Simulation summary

Task: estimate the rev-vdW-DF2 result for the band of the skeletal bend at Si bonded to C, two O and Si (mixed with the skeletal bend at CH2 bonded to two C; the lower in wavenumber of 2 such; one mode per cell) at the reacting site after the step Si-H* + Si(nPr)(OMe)3 → Si-Si(nPr)(OMe)2* + MeOH on H-passivated Si(100)-2×1 surface made up of H–Si–Si–H dimers (cell covering 1.2 square nanometres) (remark: not checked against measurements; the product may have lower forms; less sure, as it couples to atoms that were held).
Answer: out-of-plane IR intensity per cell 0.1 km/mol

Task: estimate the GGA-PBEsol result for the band of the umbrella of CH3 bonded to C (one mode per cell) at the reacting site after the step O-H* + Si(nPr)Cl3 → O-Si(nPr)Cl2* + HCl on a-SiO₂ surface at a coverage of 4.1 OH/nm² (cell covering 1.5 square nanometres) (remark: not checked against measurements; one small patch, and a learned potential made the glass; the product may have lower forms; rough, from few k-points).
Answer: IR intensity per cell summed over both in-plane directions 2.4 km/mol

Q: What does rev-vdW-DF2 give for the band of the torsion of OH2 bonded to Hf (3 modes per cell) on HfO₂(-111) (monoclinic, hydroxylated, terminal OH 2.3/nm², bridging OH 2.3/nm², H₂O 2.3/nm²) (cell covering 1.3 square nanometres) (remark: not checked against measurements)?
A: The out-of-plane IR intensity per cell is 24 km/mol.

Q: What does r²SCAN+rVV10 give for the band of the bend of OH bonded to three Al (the higher in wavenumber of 2 such; 7 modes per cell) on hydroxyl-covered α-Al₂O₃(0001) with terminal OH at 5.1/nm² and bridge-bonded OH at 5.1/nm² (cell covering 1.4 square nanometres) (remark: not checked against measurements)?
A: The out-of-plane IR intensity per cell is 210 km/mol.